Calculated properties

We ran HSE06 on a neutral tin vacancy defect in Ca$_6$Sn$_2$O (calcium tin oxide) (space group Fm-3m) (periodic cell with 36 atoms) (remark: doubtful: the moment doesn't fit the electron count, so bands are partly filled on this k-mesh) and found that its theoretical largest energy gap near the Fermi level is 0.291 eV, its theoretical HOMO-LUMO gap is 0.000 eV, its net spin magnetisation per cell is 1.5 μB and its maximum atom-resolved spin moment is 0.019 μB.

When the (100) surface plane of ScGeO (space group P4/nmm) (3.7 Å slab) is calculated with GGA-PBEsol, the work function Φ is 4.20 eV.

We ran TASK on the (110) surface of YTaO4 (space group Pmn21) (9.7 Å film) (remark: doubtful: the cells may differ in a second way, such as a distortion that only some of them made, so their differences needn't come from the stated change) and found that its ionisation energy is 5.78 eV.

When MgZn$_2$V$_2$O$_8$ (magnesium zinc vanadium oxide) (space group C2/m) is calculated with GGA-PBEsol, the formation energy per atom is -2.18 eV/atom.

We ran GGA-PBEsol on intermetallic CsNa$_4$LiBi$_2$ (space group P3m1) and found that its cell volume per atom is 34.5 A^3/atom.

When tin on the tantalum site in gamma′-TaCo$_3$ (site fraction 1/8) is calculated with PET-MAD-S 1.6 (machine-learned potential), the substitution energy E$_{sub}$ is 1.77 eV.

We ran GGA-PBEsol on selenium on the antimony site in K$_4$Cu$_2$SbBi (space group Amm2) (site fraction 1/4) (remark: doubtful) and found that its theoretical largest energy gap near the Fermi level is 0.391 eV.

We ran vdW-DF3-opt2 on strontium on the lanthanum site (site 1 of 2) in LaAlGe (lanthanum aluminum germanide) (space group P6$_3$/mmc) (site fraction 1/12) and found that its density of states within about 0.4 eV of the Fermi energy is 0.377 states/eV per atom.